Task: estimate the r²SCAN+D4 result for hexagonal CaClNSr in P-6m2.
Answer: electron effective mass m* 0.71 m0

Q: What does r²SCAN give for triclinic Hf3O8Zr in P1?
A: The electron effective mass m* is 1.95 m0.

Task: estimate the HSE06 result for rhombohedral Cd3MgSTe3 in R3m.
Answer: electron effective mass m* 0.16 m0

Q: What does r²SCAN give for triclinic Bi3LaO12Sc4 in P1 (remark: doubtful)?
A: The electron effective mass m* is 0.77 m0.

Task: estimate the r²SCAN result for RbAg2Cl3 in Immm.
Answer: electron effective mass m* 0.38 m0

Q: What does PBEsol give for orthorhombic LuO4Sb in Cmmm?
A: The electron effective mass m* is 0.26 m0.

Q: What does PBEsol give for cubic Cs3IO in Pm-3m?
A: The electron effective mass m* is 0.30 m0.

Task: estimate the HSE06 result for monoclinic KLu2O6Ta in C2/m.
Answer: electron effective mass m* 1.32 m0

Q: What does LDA+U give for orthorhombic CdCu2S2Se2Ti in Fmm2?
A: The electron effective mass m* is 0.82 m0.

Task: estimate the PBEsol+D3(BJ) result for SrCuP in F-43m.
Answer: electron effective mass m* 0.10 m0

Q: What does PBEsol give for orthorhombic InLaOTe2 in Aem2 (remark: doubtful: the gap is so narrow that the bands may be inverted)?
A: The electron effective mass m* is 0.46 m0.

Q: What does BLYP give for rhombohedral Lu4O9Sr3 in R3?
A: The electron effective mass m* is 0.40 m0.